Calculated properties

[LDA] (112̄0)-oriented BAlAsSb surface (P3m1), 7.5 Å film (remark: doubtful: it includes the strain energy of another functional's geometry): surface formation energy = 0.24 J m⁻²
[PBEsol+D3] (110)-oriented chalcopyrite InCuTe₂ surface, 6.7 Å film: surface formation energy = 0.56 J m⁻²
[LDA] AlN (Fm-3m), (001) surface, 10.1 Å film (remark: doubtful: it includes the strain energy of another functional's geometry): surface formation energy = 1.74 J m⁻²
[r²SCAN] (112̄0)-oriented rhombohedral GeTe surface, 4.2 Å film (remark: doubtful: it includes the strain energy of another functional's geometry): surface formation energy = 0.21 J m⁻²
[LDA] (0001)-oriented Pt₂Si₃ surface (P6₃/mmc), 6.0 Å film (remark: doubtful: it includes the strain energy of another functional's geometry): surface formation energy = 1.41 J m⁻²
[PW91] (110)-oriented Heusler MnCo₂Ti surface, 8.3 Å film (remark: doubtful: it includes the strain energy of another functional's geometry): surface formation energy = 2.16 J m⁻²
[revPBE] Ni2Al5 (R-3m), (11-20) surface, 4.2 Å film (remark: doubtful: it includes the strain energy of another functional's geometry): surface formation energy = 1.38 J m⁻²
[r²SCAN] RuCuAl2 (P4/mmm), (110) surface, 6.4 Å film: surface formation energy = 1.80 J m⁻²
[PBEsol] Li3SbO4 (I4/mmm), (100) surface, 6.2 Å film: surface formation energy = 0.71 J m⁻²
[r²SCAN] (001)-oriented Ti₂ZrN₃ surface (Immm), 18.4 Å film: surface formation energy = 3.05 J m⁻²
[r²SCAN+rVV10] (112̄0)-oriented MoSiC₂ surface (P3m1), 9.3 Å film (remark: doubtful: it includes the strain energy of another functional's geometry): surface formation energy = 2.29 J m⁻²
[MACE-MPA-0 (machine-learned potential)] (112̄0)-oriented Si₂CGe surface (R3m), 5.2 Å film: surface formation energy = 0.86 J m⁻²
[LDA] zinc-blende GaSb (F-43m), (110) surface, 4.3 Å film (remark: doubtful: it includes the strain energy of another functional's geometry): surface formation energy = 0.57 J m⁻²
[PBE+D3] rock-salt LiCl (Fm-3m), (110) surface, 16.1 Å film (remark: doubtful: it includes the strain energy of another functional's geometry): surface formation energy = 0.61 J m⁻²
[PET-OMAD-S (machine-learned potential)] (110)-oriented LiI surface (Fm3̄m), 6.4 Å film: surface formation energy = 0.26 J m⁻²
[TPSS] (100)-oriented ordered Ga₀.₂Al₀.₈Sb surface (Imm2), 8.7 Å film (remark: doubtful: it includes the strain energy of another functional's geometry): surface formation energy = 0.53 J m⁻²
[WC] (010)-oriented brookite TiO₂ surface (Pbca), 4.6 Å film (remark: doubtful: it includes the strain energy of another functional's geometry): surface formation energy = 0.90 J m⁻² [measured: TiO2 (brookite, Pbca): mean surface energy = 1 J/m² (calorimetry)]
[LDA] (100)-oriented In₃As₂Sb surface (I4̄m2), 6.6 Å film (remark: doubtful: it includes the strain energy of another functional's geometry): surface formation energy = 0.61 J m⁻²
[PET-MAD-S 1.6 (machine-learned potential)] (112̄0)-oriented Zn₂Hg₂S₃Se surface (P3m1), 10.2 Å film: surface formation energy = 0.27 J m⁻²
[PBEsol] (010)-oriented NbZrHfN₃ surface (Imm2), 4.5 Å film: surface formation energy = 1.61 J m⁻²
[PBE] L11 PtPd (R-3m), (11-20) surface, 8.4 Å film: surface formation energy = 1.80 J m⁻²
[vdW-DF-C09] (010)-oriented AlB₃N₃P surface (Cm), 7.0 Å film (remark: doubtful: it includes the strain energy of another functional's geometry): surface formation energy = 1.52 J m⁻²
[PBE] (100)-oriented NbVO₄ surface (P4̄2₁m), 4.7 Å film: surface formation energy = 0.85 J m⁻²
[optB88-vdW] (001)-oriented Mo₂W surface (Fmmm), 20.0 Å film (remark: doubtful: it includes the strain energy of another functional's geometry): surface formation energy = 2.93 J m⁻²
[SevenNet-l3i5 (machine-learned potential)] YScO3 (R3c), (11-20) surface, 5.5 Å film: surface formation energy = 1.15 J m⁻²
[r²SCAN] K2TiF6 (P-3m1), (10-10) surface, 4.9 Å film: surface formation energy = 0.27 J m⁻²
[PET-OMat-S (machine-learned potential)] (110)-oriented half-Heusler FeTaSb surface, 8.3 Å film: surface formation energy = 1.85 J m⁻²
[PBE] (100)-oriented CoFe₂ surface (Fmmm), 7.1 Å film: surface formation energy = 2.51 J m⁻²
[MACE-MPA-0 (machine-learned potential)] (101̄0)-oriented Sn₄Cu₃Au surface (P3̄m1), 10.8 Å film: surface formation energy = 0.58 J m⁻²
[PBE] B2 CoAl (Pm-3m), (110) surface, 3.9 Å film (remark: doubtful: it includes the strain energy of another functional's geometry): surface formation energy = 2.22 J m⁻²
[r²SCAN] Zr3CN2 (I4/mmm), (001) surface, 13.8 Å film (remark: doubtful: it includes the strain energy of another functional's geometry): surface formation energy = 1.29 J m⁻²
[EAM (force field)] (100)-oriented Cu₂Ni surface (Immm), 6.2 Å film: surface formation energy = 2.56 J m⁻²